{"compound": "Gd₂Ti₂O₇ pyrochlore", "system": "substitutional vanadium on the Ti site, substitution level 1/8", "method": "HSE06", "calculated E_gap (HOMO-LUMO) [eV]": 2.952, "total spin magnetic moment of the cell [μ_B]": 57, "highest spin moment of any atom [μ_B]": 6.906}
{"compound": "PtSiSb", "space_group": "#61", "system": "neutral Si vacancy (VSi), simulation box of 24 atoms", "method": "HSE06", "calculated E_gap (HOMO-LUMO) [eV]": 0.000}
{"compound": "zircon-type LuVO4", "space_group": "I41/amd", "system": "Cu substituting for V, 1 in 6", "method": "CAM-B3LYP", "calculated E_gap (HOMO-LUMO) [eV]": 4.608}
{"compound": "Si7Ge4Sn3", "space_group": "Cm", "system": "neutral Sn-on-Si antisite (site 5 of 7), 42-atom cell", "method": "LDA", "calculated E_gap (HOMO-LUMO) [eV]": 0.175}
{"compound": "InMnF₃ (indium manganese fluoride)", "space_group": "#2", "system": "substitutional Bi on the Mn site (BiMn), substitution level 1/6", "method": "HISS", "remark": "not the ground state; doubtful: the run may have ended in a false, metastable or unconverged electronic or spin state", "calculated E_gap (HOMO-LUMO) [eV]": 0.435, "total spin magnetic moment of the cell [μ_B]": 26}
{"compound": "Al3B2P3As2", "space_group": "R3m", "system": "neutral Al vacancy (next to 4 P), 70-atom cell", "method": "GGA-PBEsol", "calculated E_gap (HOMO-LUMO) [eV]": 0.000}
{"compound": "calcite-type FeBO₃", "system": "substitutional Mn on the Fe site (MnFe), substitution level 1/8", "method": "HSE03", "calculated E_gap (HOMO-LUMO) [eV]": 1.372, "total spin magnetic moment of the cell [μ_B]": 1, "highest spin moment of any atom [μ_B]": 4.243}
{"compound": "In2PAs", "space_group": "P3m1", "system": "neutral As vacancy (site 3 of 4), 48-atom cell", "method": "r²SCAN", "calculated E_gap (HOMO-LUMO) [eV]": 0.000}
{"compound": "corundum-type In2O3", "space_group": "R-3c", "system": "As substituting for O, 1 in 24", "method": "HSEsol", "calculated E_gap (HOMO-LUMO) [eV]": 1.016, "total spin magnetic moment of the cell [μ_B]": 1, "highest spin moment of any atom [μ_B]": 0.390}
{"compound": "Cd₅STe₄", "space_group": "#8", "system": "substitutional Tl on the Cd site (TlCd) (site 1 of 5), substitution level 1/15", "method": "HSE06+D3(BJ)", "calculated E_gap (HOMO-LUMO) [eV]": 0.000}
{"compound": "CaMgSn intermetallic", "space_group": "#129", "method": "PBEsol+D3", "calculated E_gap (HOMO-LUMO) [eV]": 0.000}
{"compound": "Al₂AsSb", "space_group": "#156", "system": "neutral As vacancy (VAs) (site 2 of 2), simulation box of 32 atoms", "method": "r²SCAN", "remark": "doubtful: the moment doesn't fit the electron count, so bands are partly filled on this k-mesh", "calculated E_gap (HOMO-LUMO) [eV]": 0.000}